DFT results

B3LYP-D4/C-PCM with no outer waters predicts that aqueous [Ge(C2O4)2(OH)(H2O)]⁻ (octahedral, singlet, ligand bound by 4 carboxyl O; ligand, in any protonation state: oxalate) has a shortest bond length from Ge to the ligand's carboxyl O of 1.904 Å, a longest bond length from Ge to the ligand's carboxyl O of 1.932 Å, a bond length from Ge to hydroxide of 1.799 Å and a bond length from Ge to water of 2.029 Å.